one-shot HSE06 on r²SCAN+rVV10 orbitals and geometries gives a free-standing (100) film of 6 cation layers cut from polar orthorhombic (Pca21) HfO2 (polar axis c, with 1 HF taken up on each face per 25 Å² cell) (remark: not checked against measurements; sensitive to the arrangement of H; the k-mesh can miss a band edge) an electron affinity from the bulk CBM, averaged over both surfaces of 2.59 eV. HSE06 hybrid DFT predicts that silicon-site silver (Ag_Si) in beta-Si3N4 (spin state with total moment 1 μB for defect charge -2 and 0 μB for defect charge -3) (remark: from an extrapolated curve; such barriers missed their lab check, and real ones can be far lower) has a classical activation energy for hole capture at charge -3, from the CC diagram of 2.36 eV. transition-state theory with Eckart tunneling on PW6B95-D3(BJ)//ωB97X-D3(BJ) predicts that the gas-phase reaction Hf(MeCp)2(CH3)2 + B(OH)(OSiH3)2 → Hf(OB(OSiH3)2)(MeCp)(CH3)2 + MeCpH (second reactant: a molecular model of boron's hydroxyl; surface modeled: silica; MeCpH: 1-methylcyclopentadiene) (remark: not checked against measurements; part of the path wasn't followed, so the barrier may be higher) has a log₁₀ of the second-order rate constant (cm³ molecule⁻¹ s⁻¹) in the infinite-pressure limit at 100 °C of -27.9, a log₁₀ of the second-order rate constant (cm³ molecule⁻¹ s⁻¹) in the infinite-pressure limit at 200 °C of -25.5, a log₁₀ of the second-order rate constant (cm³ molecule⁻¹ s⁻¹) in the infinite-pressure limit at 300 °C of -23.9 and a log₁₀ of the second-order rate constant (cm³ molecule⁻¹ s⁻¹) in the infinite-pressure limit at 400 °C of -22.8. r²SCAN on HSE06 geometries gives Hf on Si's site next to interstitial O in alpha-quartz SiO2 (P3221) (charge -1, spin 1/2, about C1 symmetry, nucleus: Si with 4 O at 1.59 to 1.63 Å, 2.96 Å from the atom with the most spin) (remark: the isotropic part lacks core polarization) an isotropic hyperfine interaction with the ²⁹Si nucleus of 1.32 MHz and an axial spin-dipolar term b of the ²⁹Si A-tensor (A∥ = a_iso + 2b) of -0.42 MHz.